ωB97X-D3(BJ) run on gaseous SiH2(SiMe3)⁻, singlet, anion of: dihydrido(trimethylsilyl)silicon finished: Hirshfeld charge at the Si center = -0.38 e, Hirshfeld charge q per single-atom H ligand on the central Si = -0.14 e, Hirshfeld charge on the trimethylsilyl ligand = -0.33 e
ωB97X-D3(BJ) run on gaseous SiMe(OSiH3), name: methyl(siloxo)silicon finished: Hirshfeld charge at the Si center = 0.29 e, Hirshfeld charge on the CH₃ ligand = -0.11 e, Hirshfeld charge on the siloxo ligand = -0.18 e